rev-vdW-DF2 run on deposition of solid Ir from gaseous IrF6 and CH3CH2I by IrF6 + 3 CH3CH2I → Ir + 3 C2H2 + 6 HF + 3 HI, with all other species gaseous (remark: this method missed its lab check, putting depositions too far uphill) finished: electronic reaction energy = 3.83 eV, reaction free energy with each gas at 1 bar (200 °C) = -2.39 eV, reaction free energy with each gas at 1 bar (300 °C) = -3.52 eV, reaction free energy with each gas at 1 bar (400 °C) = -4.66 eV
r2SCAN meta-GGA run on interstitial O2 in amorphous InGaZnO_x (In:Ga:Zn = 2:3:1), void-adjacent site whose q = 0 configuration is triplet O2 with neither O metal-bound (remark: a learned potential made the glass; not checked against measurements, and a related check on crystals missed; one site in one model) finished: transition level below conduction band (0/-2) = 0.43 eV
ωB97M-V//ωB97X-D3(BJ) run on gas-phase ligand exchange between Co(CH2CHCH2)(CO)3 and SiH2Cl2 to form CoCl(CO)3 and SiH2ClCH2CHCH2 (remark: not checked against measurements; part of the path wasn't followed, so the barrier may be higher) finished: activation enthalpy at 298 K (from separated reactants, singlet path) = 122.0 kJ/mol
r2SCAN+rVV10 run on amorphous HfO2 film surface with an areal OH density of 6.7/nm², iodoethane adsorbed, simulation cell cross-section 1.19 nm² (remark: one patch of a glass that a learned potential made) finished: change in the cell's dipole moment on adsorption (positive if its positive end points outward) = 0.09 e Å, zero-point correction to the adsorption energy = 0.02 eV, harmonic entropy of adsorption (250 °C, 1 bar) = -157 J/(mol K)